formula & symmetry & theory & volume [Å³/atom] \\
\hline
BiInSe3 & R3m & r²SCAN & 28 \\